First-principles data

crystal	symmetry	case	method	remark	result
FeVMnSi	F-43m, no. 216	1 + 1 superlattice	SevenNet-0 (machine-learned potential)	not the ground state	volume per atom 11.5 Å^3/atom
NiTa2ZrSi4	Pm, no. 6	-	SevenNet-0 (machine-learned potential)	-	compression modulus 145 GPa
ScRbSe2	R3m, no. 160	-	r2SCAN meta-GGA	-	electron band mass 0.81 mₑ
Pt2FeMo	P4/mmm, no. 123	-	DFT-LDA	-	total magnetic moment per atom 0.79 Bohr magnetons per atom
Zr6CN2	P-31m	-	MACE-MPA-0 (machine-learned potential)	-	volume per atom 16.6 Å^3/atom
ZrCo2Si2	I4/mmm, no. 139	-	BEEF-vdW	-	formation energy per atom -0.77 eV atom⁻¹
AlScAg2O4	P2/c, no. 13	2 + 2 superlattice	DFT-LDA	-	calculated energy gap 1.67 eV
CsHTe	P2_1/m, no. 11	-	r²SCAN+D3(BJ)-ATM	-	electron band mass 0.68 mₑ
GaIrSi	P2/m, no. 10	1 + 1 superlattice	vdW-DF-C09	-	N(E) within ~0.4 eV of EF 0.334 states/eV per atom
MnMgSe2	P4/mmm, no. 123	1 + 1 superlattice	PBEsol+DMFT	not the ground state	largest long-lived d-shell local moment in the paramagnetic state 4.810 μB; largest instantaneous d-shell magnetic moment 4.829 μB
Nb6TeS	Pm-3, no. 200	1 + 1 superlattice	r²SCAN+SOC	-	formation energy per atom -0.19 eV atom⁻¹
NbSeS	R-3m, no. 166	4 + 4 superlattice	r²SCAN+D3(BJ)	-	N(E) within ~0.4 eV of EF 0.523 states/eV per atom
AuCsSe2	P4/mbm, no. 127	-	HSE06 hybrid DFT	-	ρ 6.047 g/cm³; nearest-neighbor distance averaged over all atoms 2.802 Å; lattice constant a 8.448 Å; length of lattice vector c 3.754 Å; Se–neighbour distance averaged over the 2 closest atoms 2.484 Å
Ga2Al2CoFe2	Cmm2, no. 35	2 + 2 superlattice	PET-OMat-S (machine-learned potential)	-	formation energy per atom -0.26 eV atom⁻¹
PtCsFrH2	P4/nmm, no. 129	4 + 4 superlattice	r2SCAN meta-GGA	-	electron band mass 0.41 mₑ
In2Al2CuNiCo2	Pmm2, no. 25	1 + 1 superlattice	GGA-PBEsol	-	total magnetic moment per atom 0.05 Bohr magnetons per atom